atomic Cl on the Si-terminated Mo3Si(110) surface (1.5 Cl atoms/nm², most stable site) was studied in rev-vdW-DF2, where its Cl height above the topmost atoms of the clean surface equals 1.79 Å, its d<sub>min</sub>(Cl–Si) equals 2.25 Å, its d<sub>min</sub>(Cl–Mo) equals 2.66 Å and its net Bader charge of Cl equals -0.66 e.